Computed values

Mg-Ir compound MgIr8 (I4/mmm, no. 139) | r2SCAN meta-GGA | heat of formation -0.04 eV per atom
Ir-Zn-Ga compound IrZnGa4 (I4/mcm, no. 140) | r2SCAN meta-GGA | shear modulus of elasticity 25.4 GPa | E 70.5 GPa | Poisson's ratio (μ) 0.39 | ρ_calc 9.05 g/cm³ | bulk modulus under hydrostatic loading 105 GPa | universal anisotropy index A^U 5.3
bismuth aluminum oxide Bi3Al5O12 (Ia-3d, no. 230) | r2SCAN meta-GGA | Bi 6s electron count per atom (filled states) 1.8 | occupied Bi 6s band center relative to the valence band maximum -8.11 eV | Bi 6p electron count per atom (filled states) 1.3 | occupied Bi 6p band center relative to the valence band maximum -4.20 eV | Al 3p electron count per atom (filled states) 0.7 | occupied Al 3p band center relative to the valence band maximum -4.48 eV
Bi6O8F (R-3, no. 148) | r2SCAN meta-GGA | ρλ product along the least favorable axis 37.7 ×10⁻¹⁶ Ω m²
Mg-Nb-Rh compound MgNb4Rh5 (P4/mmm, no. 123) | r2SCAN meta-GGA | CIE L* 83 | a* (CIELAB colour) -1 | CIELAB b* 5 | C* (CIELAB color) 5
Mn2AsO6 (P4_2/mnm, no. 136) | r²SCAN+U | imaginary dielectric function ε2 (interband only) at 3 eV 2.5 | imaginary dielectric function ε2 (interband only) at 5 eV 5.1
Sr4NF5 (Immm, no. 71) | r²SCAN + spin-orbit coupling | valence-band spin splitting 0.00 meV | VB spin-splitting coefficient α 0.00 eV Å | magnitude of the conduction-band spin splitting 0.00 meV | spin-splitting parameter α of the conduction band 0.00 eV Å
HfPd2Zn (Pmmn) | r2SCAN meta-GGA | Hf 5d electron count per atom (filled states) 3.1 | barycentre of the filled part of the Hf 5d band referenced to the Fermi energy -2.88 eV | Pd 4d electron count per atom (filled states) 9.3 | barycentre of the filled part of the Pd 4d band referenced to the Fermi energy -3.76 eV | Zn 3d electron count per atom (filled states) 9.9 | barycentre of the filled part of the Zn 3d band referenced to the Fermi energy -7.57 eV
strontium bismuth phosphide Sr3BiP (Pnma, no. 62) | r²SCAN+rVV10 | hydrostatic pressure coefficient of the energy gap 67.2 meV/GPa | calculated derivative of the band gap with respect to ln V -2.32 eV | calculated direct-gap volume deformation potential aV -2.32 eV | bulk modulus under hydrostatic loading 34.5 GPa
Sr-Au-Ga compound Sr3Au4Ga4 (Immm, no. 71) | r2SCAN meta-GGA | ⟨q_Bader⟩(Sr) 1.43 e | ⟨q_Bader⟩(Au) -1.21 e | ⟨q_Bader⟩(Ga) 0.13 e
Hf2RhPt (Pmc21) | r2SCAN meta-GGA | EFG tensor eigenvalue Vzz for Rh 5.36 ×10²¹ V/m² | asymmetry parameter η of the Rh EFG tensor 0.32
C12H17NO2S4 (P-1, no. 2) | r²SCAN+rVV10 shifted to the HSE06 gap | direct absorption edge (α = 1 μm⁻¹) 4.57 eV | calculated absorption onset relative to the band gap 0.07 eV | direct absorption edge (α = 10 μm⁻¹) 4.77 eV | α at 589 nm (direct transitions only) 0.00 per μm | ideal solar cell efficiency for a 0.5 μm thick absorber with direct absorption only 0.0 %